| formula | space group | system | functional | electron band mass [m_e] |
|---|---|---|---|---|
| Pb3S2Se | I4/mmm | +1.6% biaxial strain in the (001) plane | WC | 0.14 |
| anhydrite II (CaSO₄) | - | [100] axis strained uniaxially by -0.8% | mBJ | 2.53 |